Calculated properties

When CoTe2 [P-3m1] is calculated with r2SCAN+rVV10, the B_0 is 54 GPa. When the (131) surface of Mn5Ga [Cmmm] is calculated with r²SCAN, the specific surface energy is 1.43 J/m2. When byströmite (magnesium antimonate) (temperature: 300, grain: 50) is calculated with Boltzmann equation in PBEsol, the directionally averaged lattice thermal conductivity κ_l at 300 K from the phonon BTE with PBEsol force constants is 24.82 W/m·K, the phonon thermal conductivity κ_ph in the direction where it is lowest, from the Boltzmann equation with the PBEsol functional at 300 K is 23.25 W/m·K, the PBEsol-BTE phonon thermal conductivity anisotropy factor (maximum/minimum) at T = 300 K is 1.20, the mean frequency-normalised phonon broadening at 300 K from Boltzmann transport with the PBEsol functional is 0.83 %, the coherence fraction κ_C/κ_L at 300 K (PBEsol, BTE) is 1.24 % and the κ_l,avg (300 K, grain size 50 nm, BTE/PBEsol) is 9.35 W/m·K. When monoclinic BiZnO2Cl [P21/m, no. 11] is calculated with r2SCAN+rVV10, the net magnetization is 0.00 Bohr magnetons per atom.